InPtSc [P-62m, No. 189] / r²SCAN / formation energy per atom -1.03 eV/atom
(10-14) C3ScW2 surface [P6_3/mmc, No. 194] / PBEsol / work function 4.34 eV
GeSb2Te [R3m, No. 160] / r2SCAN+rVV10 / formation energy per atom -0.01 eV/atom
Al2N4ZnZr [Pc, No. 7] / r²SCAN / V/N 11.9 Å3/atom